The nearest metal to an H on metal at an O vacancy holding two H (charge +2) in glassy InGaZnO4 was studied in LAK ΔSCF on r2SCAN geometries (remark: not checked against measurements; a learned potential made the glass; without the cell's charged background, about 0.2 eV higher per unit of positive charge; some sites aren't minima in HSE06), where its mean shift in In 3d core-electron binding energy (ΔCEBE) across 4 sites where the atom is indium, measured from that element's average in the defect-free film equals 0.27 eV, its ΔEB(In 3d) relative to the In average in the defect-free film (minimum of 4 In sites) equals 0.00 eV and its maximum ΔEB(In 3d) over 4 In-occupied sites, referenced to the mean for In in the defect-free film equals 0.52 eV.